Simulation summary

Formula, Space group, Functional, Remark, Result
As1 Sc4 Te3, P63/mmc, r2SCAN+rVV10, -, total magnetic moment per atom 0.0 μB per atom
Y3GaO6, Cmc21, TASK, -, TASK-calculated energy separation between the lowest direct gap and the fundamental gap 0.12 eV
Al1 O1 Zr3, Pm-3m, r2SCAN meta-GGA, -, crystallographic density Dx 6.02 g/cm³; energy relative to competing phases 156 meV/atom; cohesive energy (E_coh) 5.97 eV per atom; electronic density of states at the Fermi level N(EF) 1.00 per eV per atom
Co1 Sc2 Zr1, Pnma, linear response in r2SCAN, -, electron-phonon interaction constant λ 0.81
Nd4 Te3 Zn1, Cmmm, "r2SCAN+rVV10, for the best-conducting or the mean polarisation", above a zero of ε1 at 0.95 eV that is too damped to count, energy of the lowest-lying plasmon mode for the most conducting or the mean polarization 14.33 eV
Al1 In3 N4, Cm, r2SCAN meta-GGA, -, "BTE-calculated LTC along the a axis at 300 K using r2SCAN 53.11 W m-1 K-1; lattice thermal conductivity along the b axis at 300 K (BTE, r2SCAN) 67.61 W m-1 K-1; lattice thermal conductivity κL in the c direction at 300 K from the phonon BTE with the r2SCAN functional 56.18 W m-1 K-1; Λ50 at 300 K (phonon BTE, r2SCAN) 272.8 nm; average lattice thermal conductivity κL at 300 K without isotope scattering (Boltzmann transport equation, r2SCAN) 59.04 W m-1 K-1; relative weight of four-phonon processes in the scattering of heat-conducting phonons at 300 K (r2SCAN Boltzmann transport) 5.7 %"
ZrGe2O6, P42/mnm, r2SCAN+rVV10, -, crystallographic density Dx 5.89 g/cm³; energy relative to competing phases 130 meV/atom; cohesive energy (E_coh) 5.89 eV per atom
As1 O5 Sb1, P212121, r2SCAN meta-GGA, -, crystallographic density Dx 4.61 g/cm³; energy relative to competing phases -77 meV/atom; cohesive energy (E_coh) 4.19 eV per atom